First-principles data

| Formula | Symmetry | System | Theory | Remark | Result |
|---|---|---|---|---|---|
| Be | P6_3/mmc | cleavage on the (01-12) plane, bulk interplanar distance at the cut d = 0.44 Å | r²SCAN+rVV10 on r²SCAN geometries | not checked against measurements | relaxed work of separation (both faces together, in the 1×1 cell) 4.98 J/m²; rigid work of separation (both faces together, unrelaxed) 5.19 J/m²; peak traction (in rigid separation, estimated at r2SCAN's peak opening) 40.7 GPa |
| N2H4* + O* → NH2NH* + OH* over Mo(110) at an O precoverage of 6.2 per nm² | - | cell cross-section 1.12 nm^2 | harmonic transition-state theory on r²SCAN+rVV10//rev-vdW-DF2 | the same calculation in rev-vdW-DF2 missed its lab check on clean surfaces' barriers | log10 of the forward rate constant in s⁻¹ (200 °C, per site at unit coverages) 5.3; log10 of the forward rate constant in s⁻¹ (300 °C, per site at unit coverages) 6.6; log10 of the forward rate constant in s⁻¹ (400 °C, per site at unit coverages) 7.5; log10 of the backward rate constant in s⁻¹ (300 °C, per site at unit coverages) 1.3 |
| reaction Ru(EtCp)(dmpd)* + O* → Ru(dmpd)* + cyclo[C(CH2CH3)(O)CHCHCHCH]* on Ru(10-15) | - | dmpd: 2,4-dimethylpentadienyl | rev-vdW-DF2 | this method missed its lab check; the saddle is only one stage's, and another may be higher; a lower path, on which other bonds change too, may exist; the barrier may be far too high, as the path may not begin at the reactant's lowest pose; DFT didn't follow the whole path | activation barrier from the separately adsorbed reactants 2.69 eV |
| fluorinated α-Al2O3(0001) with 15.3×10¹⁴ F/cm² | - | top Al atom (originally bonded to 3 O and 3 F) carrying 2 CH3 (the surface has 2 F fewer), 1.37 nm^2 surface supercell | r²SCAN+rVV10 | - | Bader charge of the Al atom 2.55 e; total Bader charge of the ligands -1.54 e; outward displacement of the Al atom 0.11 Å; length of the Al atom's shortest bond to the surface 1.81 Å; number of the Al atom's remaining bonds to the surface 4 |